Simulation summary

Formula & System & Functional & ¹⁴N nuclear quadrupole coupling constant [MHz] & Voronoi spin population of the atom [electrons] \\
\hline
beta-Si₃N₄ & B_Si–C_N complex, charge -1, spin 1/2, on the N site with 3 Si at a mean 1.73 Å, about Cs symmetry, nucleus: N with 3 Si at 1.73 to 1.74 Å, 2.86 Å from the atom with the most spin, mean of 2 alike & r2SCAN on HSE06 geometries & -2.04 & 0.054 \\